compound	system	method	remark	EDW [mJ/m²]
180° domain boundary on (10-10) in wurtzite AgI	(10-10) inversion domain boundary, IDB* structure, εxx = εyy = +3% with z ∥ c	HSE06 on r2SCAN+rVV10 geometries	not checked against measurements; the functionals may have ended in unlike forms of the wall	86.5